Calculations on orthorhombic AlPS4 (aluminum thiophosphate) (I222, No. 23) (evaluated at temperature T = 300 K) with r²SCAN+rVV10 yield a 3rd-order/2nd-order force ratio in percent for thermal displacements with classical statistics of 15, a % of heat-carrying phonon scattering from 4ph processes of 26 and a Wigner coherence term as a percentage of total κL of 2.
With r²SCAN+U, we obtain for LaV(PO4)2 (C2) (at 600 K) a 3rd-order/2nd-order force ratio in percent for thermal displacements with classical statistics of 19, a % of heat-carrying phonon scattering from 4ph processes of 17 and a Wigner coherence term as a percentage of total κL of 31.
Calculations on orthorhombic NiAl3 (nickel trialuminide) (Pnma, No. 62) (evaluated at temperature T = 300 K) with r2SCAN yield a 3rd-order/2nd-order force ratio in percent for thermal displacements with classical statistics of 17, a % of heat-carrying phonon scattering from 4ph processes of 5 and a Wigner coherence term as a percentage of total κL of 6.
Calculations on ScAl(BO3)2 (R-3) (at 300 K) with r2SCAN yield a 3rd-order/2nd-order force ratio in percent for thermal displacements with classical statistics of 12, a % of heat-carrying phonon scattering from 4ph processes of 3 and a Wigner coherence term as a percentage of total κL of 2.